GGA-PBEsol run on trigonal Au3In3BiSb2 [P3m1] finished: min. optical phonon freq. at Γ (imag. as negative) = 25.49 cm-1
HSE run on triclinic Ta5Ni4P4 [P-1], Al substitutional on Ni (Al_Ni), 1 in 8 finished: average DOS within approximately ±0.4 eV of the Fermi level = 0.256 states/eV per atom